Relaxed structures from a DFT study of the reaction C3H7O* + H2 → iPrOH + H* at a full inhibitor layer of isopropanol (bound by iPrOH → C3H7O* + ½ H2; 5.0 per nm²) on bare TiN(100)

They can include metastable forms and reference structures, such as a clean host or a free molecule. Learned potentials proposed many of the starting structures, and made any amorphous part.

A slab (C27H63N80O9Ti80), relaxed in r2SCAN+rVV10 with the first 80 atoms held:
259
Lattice="13.3585 0 0 0 13.3585 0 0 0 27.5" pbc="T T F"
N 0 0 6
N 6.679 0 6
Ti 4.676 0.668 6
Ti 11.355 0.668 6
N 2.672 1.336 6
N 9.351 1.336 6
Ti 0.668 2.004 6
Ti 7.347 2.004 6
N 5.343 2.672 6
N 12.023 2.672 6
Ti 3.34 3.34 6
Ti 10.019 3.34 6
N 1.336 4.008 6
N 8.015 4.008 6
Ti 6.011 4.676 6
Ti 12.691 4.676 6
N 4.008 5.343 6
N 10.687 5.343 6
Ti 2.004 6.011 6
Ti 8.683 6.011 6
N 0 6.679 6
N 6.679 6.679 6
Ti 4.676 7.347 6
Ti 11.355 7.347 6
N 2.672 8.015 6
N 9.351 8.015 6
Ti 0.668 8.683 6
Ti 7.347 8.683 6
N 5.343 9.351 6
N 12.023 9.351 6
Ti 3.34 10.019 6
Ti 10.019 10.019 6
N 1.336 10.687 6
N 8.015 10.687 6
Ti 6.011 11.355 6
Ti 12.691 11.355 6
N 4.008 12.023 6
N 10.687 12.023 6
Ti 2.004 12.691 6
Ti 8.683 12.691 6
Ti 0 0 8.112
Ti 6.679 0 8.112
N 4.676 0.668 8.112
N 11.355 0.668 8.112
Ti 2.672 1.336 8.112
Ti 9.351 1.336 8.112
N 0.668 2.004 8.112
N 7.347 2.004 8.112
Ti 5.343 2.672 8.112
Ti 12.023 2.672 8.112
N 3.34 3.34 8.112
N 10.019 3.34 8.112
Ti 1.336 4.008 8.112
Ti 8.015 4.008 8.112
N 6.011 4.676 8.112
N 12.691 4.676 8.112
Ti 4.008 5.343 8.112
Ti 10.687 5.343 8.112
N 2.004 6.011 8.112
N 8.683 6.011 8.112
Ti 0 6.679 8.112
Ti 6.679 6.679 8.112
N 4.676 7.347 8.112
N 11.355 7.347 8.112
Ti 2.672 8.015 8.112
Ti 9.351 8.015 8.112
N 0.668 8.683 8.112
N 7.347 8.683 8.112
Ti 5.343 9.351 8.112
Ti 12.023 9.351 8.112
N 3.34 10.019 8.112
N 10.019 10.019 8.112
Ti 1.336 10.687 8.112
Ti 8.015 10.687 8.112
N 6.011 11.355 8.112
N 12.691 11.355 8.112
Ti 4.008 12.023 8.112
Ti 10.687 12.023 8.112
N 2.004 12.691 8.112
N 8.683 12.691 8.112
Ti 4.691 0.71 10.204
Ti 11.371 0.66 10.232
N 2.674 1.337 10.226
Ti 0.673 2.009 10.224
Ti 7.35 2.02 10.227
N 12.025 2.675 10.235
Ti 3.34 3.346 10.226
Ti 10.014 3.338 10.232
N 8.018 4.016 10.23
Ti 6.012 4.676 10.242
Ti 12.696 4.685 10.228
N 4.011 5.352 10.237
Ti 2.01 6.021 10.24
Ti 8.686 6.015 10.242
N 0.002 6.681 10.235
Ti 11.355 7.338 10.237
Ti 4.683 7.368 10.245
N 9.344 8.018 10.233
Ti 0.648 8.684 10.239
Ti 7.311 8.659 10.229
Ti 3.351 9.968 10.211
Ti 10.046 10.008 10.237
N 1.339 10.682 10.232
N 8.024 10.686 10.234
Ti 6.007 11.322 10.206
Ti 12.681 11.36 10.236
N 3.999 12.023 10.235
N 10.684 12.024 10.23
Ti 1.965 12.698 10.211
Ti 8.702 12.731 10.221
N 6.681 13.357 10.223
N 13.356 0.001 10.266
N 9.358 1.344 10.266
N 5.347 2.681 10.264
N 1.34 4.01 10.268
N 10.687 5.342 10.268
N 6.676 6.674 10.275
N 2.666 8.01 10.275
N 5.341 9.349 10.272
N 12.022 9.351 10.271
Ti 6.686 0.015 12.193
Ti 2.679 1.338 12.208
Ti 12.031 2.663 12.214
Ti 8.014 4.019 12.236
Ti 4.017 5.32 12.237
Ti 13.354 6.684 12.243
Ti 9.362 8.001 12.232
Ti 1.327 10.688 12.212
Ti 7.994 10.701 12.214
Ti 4.018 12.021 12.195
Ti 10.691 12.039 12.232
N 4.671 0.651 12.315
N 11.372 0.67 12.329
N 0.673 1.992 12.326
N 7.351 2.002 12.318
N 3.359 3.33 12.321
N 10.029 3.332 12.318
N 6.012 4.664 12.321
N 12.695 4.67 12.313
N 2.006 6.003 12.305
N 8.673 6.018 12.335
N 11.35 7.336 12.331
N 4.662 7.355 12.324
N 0.645 8.698 12.323
N 7.356 8.69 12.324
N 3.326 10.03 12.331
N 10.003 10.031 12.337
N 6.012 11.389 12.3
N 12.694 11.357 12.334
N 2.022 12.69 12.309
N 8.673 12.692 12.339
Ti 9.353 1.336 12.576
Ti 5.349 2.64 12.582
Ti 1.344 4.004 12.565
Ti 10.702 5.324 12.581
Ti 6.663 6.696 12.599
Ti 2.659 8.017 12.609
Ti 5.338 9.381 12.555
Ti 11.993 9.365 12.591
Ti 0.035 13.352 12.595
O 9.356 1.304 14.413
O 5.415 2.503 14.413
H 8.346 3.536 14.427
O 1.383 3.992 14.361
O 10.654 5.206 14.402
H 3.735 5.737 14.437
O 6.479 6.655 14.419
O 2.479 7.933 14.411
H 9.093 8.382 14.402
O 11.814 9.337 14.423
O 5.46 9.562 14.373
O 0.147 13.215 14.426
H 0.567 5.999 14.494
H 8.159 10.313 14.451
H 10.001 12.009 14.505
H 2.055 10.996 14.603
H 13.136 7.632 14.731
H 5.573 13.174 14.654
H 5.051 4.553 14.834
H 7.03 11.653 14.843
H 8.115 5.249 14.98
H 10.334 7.218 14.989
H 11.342 13.11 14.962
H 1.948 1.456 15.063
H 2.541 12.62 15.12
H 7.099 1.732 15.24
C 8.568 4.284 15.202
C 4.517 5.444 15.156
C 0.428 6.862 15.152
C 9.824 8.156 15.195
C 7.44 10.706 15.184
H 12.982 2.168 15.303
H 3.298 2.594 15.333
H 10.513 3.414 15.347
H 10.243 10.235 15.337
H 13.12 11.404 15.277
C 10.387 12.688 15.277
C 10.067 4.414 15.41
C 5.474 6.599 15.416
H 4.908 7.537 15.362
C 10.803 9.301 15.406
C 1.883 11.78 15.351
C 0.434 12.262 15.431
C 9.384 0.441 15.517
C 6.025 1.794 15.465
C 1.778 7.457 15.535
C 6.341 9.685 15.451
H 8.382 0 15.637
C 5.457 0.387 15.58
C 1.338 3.425 15.637
H 6.833 8.716 15.595
C 2.322 2.271 15.693
H 12.605 3.852 15.749
H 4.389 0.428 15.803
C 13.267 3.01 15.942
H 13.279 6.466 16.037
H 2.389 6.667 15.992
H 8.099 3.881 16.1
H 3.961 5.18 16.06
H 9.197 8.023 16.081
H 0.943 9.341 16.138
H 8.03 10.887 16.086
H 10.544 12.089 16.176
H 2.193 11.349 16.304
H 1.648 4.203 16.355
H 5.958 13.201 16.384
C 1.612 8.581 16.543
H 5.016 10.983 16.552
H 10.72 1.638 16.723
H 2.426 1.887 16.712
H 6.147 3.562 16.71
C 5.548 10.04 16.701
C 9.718 1.209 16.788
C 5.835 2.524 16.789
C 10.358 5.01 16.784
C 6.117 6.471 16.793
H 2.577 9.039 16.763
C 11.426 9.226 16.793
C 0.17 12.861 16.808
H 9.005 2.02 16.945
H 11.413 5.27 16.881
H 6.647 5.525 16.892
H 9.765 5.911 16.948
H 11.939 8.273 16.936
H 4.812 9.263 16.907
H 12.149 10.031 16.932
H 12.538 13.31 16.862
H 0.906 0.273 17.038
H 13.156 2.7 16.985
H 6.834 7.274 16.971
H 4.787 2.509 17.091
H 1.18 8.2 17.472
H 6.425 2.04 17.571
H 10.107 4.289 17.565
H 5.35 6.52 17.57
H 10.651 9.32 17.558
H 6.203 10.136 17.572
H 0.241 12.081 17.57
H 9.681 0.544 17.654

A slab (C27H65N80O9Ti80), relaxed in r2SCAN+rVV10 with the first 80 atoms held:
261
Lattice="13.3585 0 0 0 13.3585 0 0 0 27.5" pbc="T T F"
N 0 0 6
N 6.679 0 6
Ti 4.676 0.668 6
Ti 11.355 0.668 6
N 2.672 1.336 6
N 9.351 1.336 6
Ti 0.668 2.004 6
Ti 7.347 2.004 6
N 5.343 2.672 6
N 12.023 2.672 6
Ti 3.34 3.34 6
Ti 10.019 3.34 6
N 1.336 4.008 6
N 8.015 4.008 6
Ti 6.011 4.676 6
Ti 12.691 4.676 6
N 4.008 5.343 6
N 10.687 5.343 6
Ti 2.004 6.011 6
Ti 8.683 6.011 6
N 0 6.679 6
N 6.679 6.679 6
Ti 4.676 7.347 6
Ti 11.355 7.347 6
N 2.672 8.015 6
N 9.351 8.015 6
Ti 0.668 8.683 6
Ti 7.347 8.683 6
N 5.343 9.351 6
N 12.023 9.351 6
Ti 3.34 10.019 6
Ti 10.019 10.019 6
N 1.336 10.687 6
N 8.015 10.687 6
Ti 6.011 11.355 6
Ti 12.691 11.355 6
N 4.008 12.023 6
N 10.687 12.023 6
Ti 2.004 12.691 6
Ti 8.683 12.691 6
Ti 0 0 8.112
Ti 6.679 0 8.112
N 4.676 0.668 8.112
N 11.355 0.668 8.112
Ti 2.672 1.336 8.112
Ti 9.351 1.336 8.112
N 0.668 2.004 8.112
N 7.347 2.004 8.112
Ti 5.343 2.672 8.112
Ti 12.023 2.672 8.112
N 3.34 3.34 8.112
N 10.019 3.34 8.112
Ti 1.336 4.008 8.112
Ti 8.015 4.008 8.112
N 6.011 4.676 8.112
N 12.691 4.676 8.112
Ti 4.008 5.343 8.112
Ti 10.687 5.343 8.112
N 2.004 6.011 8.112
N 8.683 6.011 8.112
Ti 0 6.679 8.112
Ti 6.679 6.679 8.112
N 4.676 7.347 8.112
N 11.355 7.347 8.112
Ti 2.672 8.015 8.112
Ti 9.351 8.015 8.112
N 0.668 8.683 8.112
N 7.347 8.683 8.112
Ti 5.343 9.351 8.112
Ti 12.023 9.351 8.112
N 3.34 10.019 8.112
N 10.019 10.019 8.112
Ti 1.336 10.687 8.112
Ti 8.015 10.687 8.112
N 6.011 11.355 8.112
N 12.691 11.355 8.112
Ti 4.008 12.023 8.112
Ti 10.687 12.023 8.112
N 2.004 12.691 8.112
N 8.683 12.691 8.112
N 6.68 0 10.227
Ti 4.691 0.716 10.21
Ti 11.373 0.661 10.23
N 2.671 1.337 10.23
Ti 0.671 2.013 10.236
Ti 7.347 2.025 10.231
N 12.023 2.673 10.237
Ti 3.33 3.346 10.233
Ti 10.015 3.337 10.243
N 8.017 4.012 10.23
Ti 6.013 4.669 10.242
Ti 12.694 4.681 10.248
N 4.007 5.352 10.246
Ti 8.686 6.001 10.233
N 0.003 6.676 10.217
Ti 11.372 7.326 10.239
Ti 4.684 7.367 10.236
N 9.35 8.013 10.235
Ti 0.651 8.68 10.239
Ti 7.308 8.661 10.207
Ti 3.35 9.968 10.212
Ti 10.055 10.009 10.226
N 1.342 10.681 10.236
N 8.027 10.683 10.234
Ti 6.008 11.322 10.205
Ti 12.689 11.356 10.23
N 4.002 12.025 10.234
N 10.688 12.022 10.229
Ti 1.97 12.698 10.216
Ti 8.7 12.728 10.214
N 0 0.001 10.265
N 9.356 1.343 10.265
N 5.342 2.684 10.264
N 1.335 4.011 10.271
N 10.687 5.338 10.27
Ti 1.994 6.014 10.253
N 6.676 6.672 10.268
N 2.668 8.004 10.273
N 5.342 9.349 10.27
N 12.026 9.347 10.267
Ti 6.685 0.014 12.196
Ti 2.674 1.335 12.215
Ti 12.026 2.661 12.234
Ti 8.004 4.009 12.249
Ti 4.012 5.33 12.233
Ti 13.352 6.681 12.247
Ti 9.366 8.009 12.208
Ti 1.333 10.691 12.229
Ti 8.004 10.686 12.209
Ti 4.024 12.021 12.19
Ti 10.69 12.024 12.223
N 4.681 0.658 12.328
N 11.357 0.66 12.315
N 0.677 2.002 12.334
N 7.336 1.999 12.316
N 3.337 3.34 12.328
N 10.022 3.325 12.324
N 6.002 4.667 12.339
N 12.684 4.668 12.334
N 2.011 6.005 12.347
N 8.678 6.025 12.311
N 11.339 7.333 12.334
N 4.672 7.352 12.322
N 0.66 8.696 12.302
N 7.365 8.696 12.295
N 3.34 10.033 12.3
N 6.022 11.386 12.306
N 12.697 11.359 12.328
N 2.026 12.686 12.336
N 8.673 12.68 12.332
N 10.013 10.016 12.361
Ti 9.352 1.316 12.545
Ti 5.347 9.384 12.539
Ti 5.333 2.658 12.605
Ti 1.335 4.008 12.637
Ti 10.672 5.324 12.615
Ti 6.682 6.714 12.562
Ti 2.681 8.03 12.586
Ti 12.015 9.357 12.585
Ti 0.01 13.339 12.581
H 8.239 3.33 14.328
H 13.026 6.873 14.332
H 0.415 7.007 14.3
O 0.029 0.038 14.406
O 9.303 1.24 14.384
O 5.292 2.554 14.439
O 1.303 4.047 14.446
O 10.515 5.184 14.429
O 6.647 6.755 14.38
O 2.6 8.124 14.408
O 12.011 9.325 14.406
O 5.421 9.564 14.36
H 2.384 10.866 14.511
H 9.876 11.919 14.535
H 3.677 0.28 14.625
H 12.593 2.851 14.617
H 7.95 5.119 14.645
H 7.836 10.933 14.601
H 4.072 5.758 14.671
H 0.81 10.044 14.848
H 7.925 9.167 14.933
H 11.452 1.514 14.971
C 8.377 4.184 15.007
H 5.633 12.116 14.957
H 5.993 0.814 15.225
H 1.088 1.594 15.188
H 10.156 7.546 15.161
H 10.298 10.021 15.24
C 1.815 10.262 15.226
C 12.357 2.021 15.297
H 5.331 4.679 15.339
C 7.563 10.128 15.302
H 8.015 13.281 15.262
C 9.027 0.34 15.42
C 0.162 1.042 15.387
C 5.229 1.577 15.449
H 10.324 3.381 15.35
C 9.844 4.363 15.372
H 1.904 5.723 15.412
H 5.196 7.715 15.408
C 10.026 12.557 15.413
H 11.051 12.929 15.404
C 3.849 0.93 15.486
H 3.096 1.717 15.483
H 12.658 5.225 15.548
C 4.819 5.632 15.468
C 5.78 6.796 15.489
C 2.557 8.966 15.534
C 11.174 9.43 15.531
C 6.056 10.087 15.488
C 1.424 4.765 15.653
H 3.594 9.21 15.797
C 5.48 11.453 15.812
H 7.792 3.9 15.881
C 10.691 8.061 15.962
H 4.409 11.381 16.003
H 3.248 3.738 16.138
H 1.696 10.872 16.125
H 11.534 7.426 16.246
H 8.07 10.363 16.241
H 12.154 2.488 16.261
C 0.068 5.03 16.294
H 5.848 9.415 16.336
H 12.33 11.086 16.292
H 9.894 11.922 16.288
H 3.714 0.331 16.389
H 4.256 5.615 16.401
H 0.892 7.956 16.459
C 2.301 3.98 16.61
H 8.382 1.918 16.745
H 7.379 7.566 16.729
C 1.922 8.225 16.7
C 11.915 10.144 16.65
H 5.964 11.899 16.686
C 0.261 0.397 16.761
C 9.045 1.056 16.764
C 5.554 2.177 16.813
H 6.455 2.784 16.767
C 9.961 4.942 16.775
C 6.59 6.813 16.78
H 10.023 8.15 16.823
H 1.062 13.014 16.773
H 1.8 3.053 16.897
H 13.11 4.172 16.888
H 9.396 5.87 16.857
H 2.479 7.312 16.921
H 10.054 1.401 16.998
H 10.997 5.143 17.042
H 7.056 5.842 16.961
H 0.136 5.888 16.967
H 12.735 9.523 17.015
H 12.684 13.259 17.027
H 4.738 2.806 17.17
H 0.475 1.151 17.523
H 5.713 1.379 17.542
H 9.553 4.228 17.495
H 2.493 4.556 17.52
H 11.244 10.348 17.489
H 8.716 0.383 17.559
H 5.942 7.044 17.629
H 1.916 8.851 17.596

A slab (C27H65N80O9Ti80), relaxed in r2SCAN+rVV10 with the first 80 atoms held:
261
Lattice="13.3585 0 0 0 13.3585 0 0 0 27.5" pbc="T T F"
N 0 0 6
N 6.679 0 6
Ti 4.676 0.668 6
Ti 11.355 0.668 6
N 2.672 1.336 6
N 9.351 1.336 6
Ti 0.668 2.004 6
Ti 7.347 2.004 6
N 5.343 2.672 6
N 12.023 2.672 6
Ti 3.34 3.34 6
Ti 10.019 3.34 6
N 1.336 4.008 6
N 8.015 4.008 6
Ti 6.011 4.676 6
Ti 12.691 4.676 6
N 4.008 5.343 6
N 10.687 5.343 6
Ti 2.004 6.011 6
Ti 8.683 6.011 6
N 0 6.679 6
N 6.679 6.679 6
Ti 4.676 7.347 6
Ti 11.355 7.347 6
N 2.672 8.015 6
N 9.351 8.015 6
Ti 0.668 8.683 6
Ti 7.347 8.683 6
N 5.343 9.351 6
N 12.023 9.351 6
Ti 3.34 10.019 6
Ti 10.019 10.019 6
N 1.336 10.687 6
N 8.015 10.687 6
Ti 6.011 11.355 6
Ti 12.691 11.355 6
N 4.008 12.023 6
N 10.687 12.023 6
Ti 2.004 12.691 6
Ti 8.683 12.691 6
Ti 0 0 8.112
Ti 6.679 0 8.112
N 4.676 0.668 8.112
N 11.355 0.668 8.112
Ti 2.672 1.336 8.112
Ti 9.351 1.336 8.112
N 0.668 2.004 8.112
N 7.347 2.004 8.112
Ti 5.343 2.672 8.112
Ti 12.023 2.672 8.112
N 3.34 3.34 8.112
N 10.019 3.34 8.112
Ti 1.336 4.008 8.112
Ti 8.015 4.008 8.112
N 6.011 4.676 8.112
N 12.691 4.676 8.112
Ti 4.008 5.343 8.112
Ti 10.687 5.343 8.112
N 2.004 6.011 8.112
N 8.683 6.011 8.112
Ti 0 6.679 8.112
Ti 6.679 6.679 8.112
N 4.676 7.347 8.112
N 11.355 7.347 8.112
Ti 2.672 8.015 8.112
Ti 9.351 8.015 8.112
N 0.668 8.683 8.112
N 7.347 8.683 8.112
Ti 5.343 9.351 8.112
Ti 12.023 9.351 8.112
N 3.34 10.019 8.112
N 10.019 10.019 8.112
Ti 1.336 10.687 8.112
Ti 8.015 10.687 8.112
N 6.011 11.355 8.112
N 12.691 11.355 8.112
Ti 4.008 12.023 8.112
Ti 10.687 12.023 8.112
N 2.004 12.691 8.112
N 8.683 12.691 8.112
N 6.679 0 10.229
Ti 4.69 0.716 10.21
Ti 11.369 0.655 10.224
N 2.671 1.337 10.232
Ti 0.674 2.013 10.228
Ti 7.343 2.023 10.24
N 12.022 2.673 10.235
Ti 3.334 3.346 10.237
Ti 10.01 3.338 10.235
N 8.015 4.012 10.231
Ti 6.014 4.671 10.247
Ti 12.696 4.686 10.236
N 4.008 5.352 10.249
Ti 8.686 6.002 10.233
N 0.005 6.677 10.209
Ti 11.369 7.327 10.237
Ti 4.685 7.367 10.242
N 9.35 8.014 10.236
Ti 0.654 8.677 10.237
Ti 7.306 8.661 10.208
Ti 3.355 9.969 10.21
Ti 10.055 10.01 10.227
N 1.343 10.681 10.23
N 8.027 10.685 10.232
Ti 6.007 11.325 10.211
Ti 12.686 11.354 10.226
N 4 12.026 10.237
N 10.685 12.021 10.227
Ti 1.968 12.7 10.214
Ti 8.698 12.733 10.218
N 13.357 0.001 10.266
N 9.354 1.343 10.266
N 5.342 2.684 10.268
N 1.337 4.01 10.27
N 10.686 5.339 10.265
Ti 1.995 6.01 10.257
N 6.677 6.672 10.269
N 2.669 8.005 10.274
N 12.026 9.346 10.265
N 5.342 9.35 10.271
Ti 6.684 0.016 12.203
Ti 2.669 1.332 12.218
Ti 12.024 2.666 12.213
Ti 8.007 4.008 12.249
Ti 4.012 5.333 12.245
Ti 13.351 6.676 12.238
Ti 9.369 8.009 12.209
Ti 1.333 10.692 12.216
Ti 8.006 10.687 12.204
Ti 4.015 12.024 12.196
Ti 10.691 12.023 12.224
N 4.668 0.659 12.324
N 11.361 0.664 12.309
N 0.668 2.003 12.33
N 7.335 2.001 12.336
N 3.34 3.337 12.34
N 10.028 3.327 12.322
N 6.006 4.671 12.335
N 12.683 4.666 12.319
N 2.009 5.997 12.339
N 8.682 6.023 12.316
N 11.341 7.335 12.33
N 4.672 7.36 12.336
N 0.663 8.695 12.301
N 7.366 8.695 12.295
N 3.336 10.035 12.307
N 12.694 11.35 12.309
N 6.02 11.386 12.316
N 2.02 12.686 12.335
N 8.674 12.682 12.337
N 10.017 10.015 12.358
Ti 5.347 9.389 12.549
Ti 9.367 1.316 12.56
Ti 5.327 2.658 12.623
Ti 1.326 3.998 12.63
Ti 10.681 5.326 12.611
Ti 6.694 6.712 12.573
Ti 2.673 8.031 12.585
Ti 12.021 9.359 12.59
Ti 0.004 13.347 12.583
H 8.362 3.348 14.316
H 0.312 6.674 14.301
H 13.001 7.035 14.276
O 9.368 1.232 14.403
O 1.278 4.019 14.439
O 10.577 5.196 14.429
O 6.687 6.744 14.393
O 2.531 8.095 14.4
O 12.043 9.314 14.412
O 5.466 9.638 14.378
O 13.357 13.288 14.387
O 5.326 2.576 14.458
H 8.293 10.321 14.484
H 10 11.868 14.499
H 4 6.053 14.583
H 1.2 10.611 14.602
H 5.645 13.294 14.634
H 8.036 5.098 14.753
H 6.234 11.433 14.917
H 2.959 10.546 14.992
H 2.2 1.373 15.058
C 8.49 4.152 15.052
H 5.154 4.774 15.107
H 10.187 7.535 15.172
H 11.21 12.963 15.212
H 7.045 1.885 15.28
H 10.474 3.38 15.348
C 4.727 5.747 15.348
H 7.742 8.835 15.254
C 7.688 9.922 15.31
H 10.376 10.003 15.338
C 1.959 10.253 15.316
C 6.238 10.396 15.271
C 10.211 12.546 15.337
H 2.407 12.974 15.281
H 8.17 13.182 15.267
C 9.164 0.282 15.413
H 13.339 2.406 15.413
C 9.961 4.351 15.385
H 1.952 5.675 15.389
C 5.973 1.888 15.506
C 5.801 6.803 15.489
H 5.327 7.789 15.467
H 0.834 8.447 15.466
C 1.892 8.738 15.475
C 5.497 0.452 15.585
C 1.469 4.722 15.646
H 12.725 5.246 15.601
C 11.249 9.387 15.57
C 0.413 0.323 15.662
C 1.921 0.509 15.673
H 4.432 0.413 15.813
H 11.951 1.44 15.933
H 7.946 3.793 15.925
H 3.274 3.607 16.008
C 10.759 8.014 15.971
C 13.023 1.583 16.056
H 11.599 7.357 16.205
H 8.184 10.27 16.22
H 10.191 11.931 16.236
C 0.138 5.008 16.331
H 4.162 5.666 16.274
H 1.72 10.758 16.255
H 12.459 10.994 16.35
H 0.155 12.87 16.362
H 6.042 13.271 16.362
C 2.383 3.915 16.552
H 4.587 10.696 16.639
H 2.288 0.694 16.686
C 12.041 10.046 16.689
C 5.628 10.37 16.667
C 9.188 0.948 16.785
H 8.504 1.794 16.82
C 5.736 2.573 16.847
H 5.979 3.633 16.809
C 10.072 4.923 16.793
C 6.567 6.646 16.797
C 2.518 8.279 16.785
H 3.575 8.543 16.812
H 1.862 3.026 16.906
H 13.159 4.145 16.905
H 6.989 5.646 16.893
H 9.453 5.815 16.891
H 2.432 7.197 16.888
H 7.387 7.365 16.856
H 10.122 8.085 16.857
H 10.19 1.314 17.02
H 11.096 5.18 17.05
H 0.243 5.851 17.021
H 12.86 9.396 17.007
H 13.221 1.849 17.098
H 4.691 2.474 17.144
H 5.669 9.364 17.09
H 6.18 11.038 17.331
H 2.681 4.502 17.425
H 9.714 4.179 17.509
H 8.896 0.233 17.559
H 6.351 2.102 17.618
H 5.898 6.818 17.644
H 2.016 8.747 17.635
H 11.401 10.233 17.556
